Calculated properties

r²SCAN gives YCr [P6/mmm] a V/N of 28.1 A^3/atom.
r2SCANh predicts that Cs8In6Si7O26 [P1] has a V/N of 16.8 A^3/atom.
r2SCAN+rVV10 predicts that NbCoAs2 [Pnma] has a V/N of 16.0 A^3/atom.
r²SCAN gives Sc2VON2 [Immm] a V/N of 10.6 A^3/atom.
r²SCAN predicts that SiP2N4S [P2_1] has a V/N of 13.1 A^3/atom.
r²SCAN gives NaLi2B3C3 [Pnma] a V/N of 8.3 A^3/atom.
r²SCAN predicts that LaNi [Cmcm] has a V/N of 22.5 A^3/atom.
r2SCAN+rVV10 gives MnSnS2 [C2/c] a V/N of 22.6 A^3/atom.